Crystal & Space group & Method & Result \\
\hline
Ra$_{2}$LiIO$_{6}$ & Fm$\bar{3}$m & r2SCAN meta-GGA & mean net atomic charge of Li from Bader analysis 0.93 e; mean net atomic charge of Ra from Bader analysis 1.65 e; mean net atomic charge of I from Bader analysis 3.56 e; mean net atomic charge of O from Bader analysis -1.30 e \\
SnNi$_{6}$As & P4/mmm & r2SCAN meta-GGA & bare conduction-electron plasma energy E$_{p}$ 2.92 eV; minimum unscreened ħω_p over polarizations 2.59 eV; lowest plasmon frequency 17.61 eV; plasmonic figure of merit −ε′/ε″ at 633 nm 0.58; α$_{s}$ (opaque sample) 37 %; daylight transmittance of a 10 nm film 25 % \\